1. CaRhP in P213, (100) surface: DFT (r2SCAN) surface formation energy 1.3 J m⁻²